Formula; Case; Functional; Remark; q(E_F = E_VBM), a-In3GaZn2O8 [e]; Charge state of lowest formation energy at the conduction band minimum of amorphous In3GaZn2O8 [e]
O interstitial near the amorphous Al2O3/amorphous In3GaZn2O8 interface; 2.2 Å into the amorphous Al2O3 layer from interface #1, charge-+2 geometry bonded to 1 Al + 1 In + 1 O, charge--2 geometry bonded to 2 Al + 1 In; HSE06 hybrid DFT; "one site in one model; shallow levels aren't counted; the defect moves or rebonds away from this site; its depth differs with its charge"; 1; -2
O interstitial near the amorphous HfO2/amorphous In3GaZn2O8 interface; defect bonded to 3 Hf and 1 Zn at q = 0 and to 3 Hf and 1 Zn at q = -2, located in amorphous HfO2 0.8 Å from interface 2; HSE06 hybrid DFT; "one site in one model; shallow levels aren't counted"; 0.00; -2